{"compound": "reactant complex of the gas-phase oxidative addition Ru(PhEt) + SiHCl3 → RuH(SiCl3)(PhEt)", "system": "triplet; PhEt: ethylbenzene", "method": "ωB97X-V", "r_Si–H (bond cleaved in the reaction) [Å]": 1.47, "MBO(Si–H) for the bond broken during the reaction": 0.94, "r(Ru–Si) for the bond made in the reaction [Å]": 5.36, "bond order (Mayer) of the Ru–Si bond formed on going from reactants to products": 0.00, "r(Ru–H) for the bond made in the reaction [Å]": 4.29, "bond order (Mayer) of the Ru–H bond formed on going from reactants to products": 0.00}
{"compound": "gas-phase silyl group transfer between SiH2I2 and SiHCl3 producing SiHI2SiCl3 and H2", "method": "ωB97X-D3(BJ)", "reacting Si-H bond length in reactant 1 [Å]": 1.48, "Mayer's bond order for the reacting silicon-hydrogen bond in the first-listed reactant": 0.94, "net charge on the Si atom in reactant 1 by Hirshfeld partitioning [e]": 0.24, "second reactant's reacting H–Si bond length [Å]": 1.47, "Mayer bond index for the H-Si bond that reacts in the second reactant": 0.94}